Simulation summary

crystal, symmetry, case, method, remark, surface energy per unit area [J m⁻²]
Au₅GeO₄(101̄) slab, P2₁/c, -, DFT (r2SCAN), -, 0.49
C₂GaV₅(010) slab, Immm, -, DFT (r2SCAN), -, 2.79
CsCuS₄(001) slab, P2₁2₁2₁, -, r²SCAN+rVV10, -, 0.24
AgGeP₃Si(133̄) slab, Cc, -, DFT (r2SCAN), -, 0.71
Pd6P, P21/c, (021) surface, DFT (r2SCAN), -, 1.51
Mg₂SeTe(112) slab, I4̄2d, -, r²SCAN+rVV10, -, 0.63
MgZnB2O5, P-1, (10-2) surface, DFT (r2SCAN), -, 0.50
Ti4WIr3, I4/mmm, (100) surface, DFT (r2SCAN), -, 2.42
Ga₄Ti₂Zr(101) slab, I4/mmm, -, DFT (r2SCAN), -, 1.54
Sr17ScCu18P18, P-3m1, (11-20) surface, DFT (r2SCAN), -, 0.97
BrCa₄HN₂(0001) slab, R3̄m, -, DFT (r2SCAN), -, 0.54
CdGa₄P₄S(112̄6) slab, R3m, -, DFT (r2SCAN), -, 0.91
Na₆O₂₄P₄Si₂ZnZr₃(011) slab, P1, -, r²SCAN+rVV10, -, 1.00
stannite CZGeS(102) slab, I4̄2m, -, DFT (r2SCAN), -, 0.57
stannite-type CuGaS₄Zn₂(001) slab, -, -, r²SCAN+rVV10, -, 0.92
BTa₄Zn(201) slab, P4/nbm, -, DFT (r2SCAN), -, 2.95
Ca₃NaO₆Ru(101̄1) slab, R3̄c, -, DFT (r2SCAN), may be polar, 1.27
Sr6ZrO8, Fm-3m, (210) surface, DFT (r2SCAN), -, 1.05
Fe₃Sb₈Zn(110) slab, P2/m, -, DFT (r2SCAN), -, 0.59
Mo₃RbTe₃(112̄0) slab, P6₃/m, -, r²SCAN+rVV10, -, 0.34
A15 AuTa₃(310) slab, -, -, DFT (r2SCAN), -, 2.61
Mo₃NZn₂(310) slab, P4₁32, -, r²SCAN+rVV10, -, 2.63
MgOY₂(101̄1) slab, R3̄m, -, DFT (r2SCAN), -, 0.91
Al₈Ho₂Ni(112) slab, P4/mmm, spin polarization neglected, DFT (r2SCAN), -, 1.34
MoNb₃(101) slab, P4/mmm, -, DFT (r2SCAN), -, 2.66
F₇Mg₂Na₃(100) slab, I4/mmm, -, r²SCAN+rVV10, -, 0.59
AlMgSi(101) slab, Pnma, -, DFT (r2SCAN), -, 0.77
MnIrO4, I41md, (101) surface, DFT (r2SCAN), may be polar, 1.88
eta-MgZn₂(101̄3) slab, -, -, DFT (r2SCAN), -, 1.00
Pd20Sb7, R-3, (11-20) surface, r²SCAN+rVV10, -, 1.53
Ba₂O₆SnZr(211) slab, Fm3̄m, -, DFT (r2SCAN), -, 1.46
PtSe₃₂Te₇(101) slab, P1, -, r²SCAN+rVV10, -, 0.21